Calculated properties

r²SCAN run on CoPd8 [I4/mmm] finished: partial DOS of Co 3d states at EF per eV and Co atom = 0.80, partial DOS of Pd 4d states at EF per eV and Pd atom = 0.90